First-principles data

Within HSE06 hybrid DFT, Ba2InNbO6 (Fm-3m) is found to have a theoretical direct band gap of 5.25 eV, a density of 6.76 g cm⁻³ and an energy above the convex hull of competing phases of -55 meV atom⁻¹. K2TiHF7 (P21/m) was studied in r2SCAN+U+rVV10, where its cell volume per atom equals 13.9 Å³ per atom. Ba1 La2 O2 (P-3m1) was studied in r2SCAN meta-GGA, where its formation energy per atom equals -2.22 eV/atom. Within r2SCAN+rVV10, the Bi2 Cu1 Zr6 (10-10) surface (P-62m) is found to have a surface energy per unit area of 1.65 J/m^2.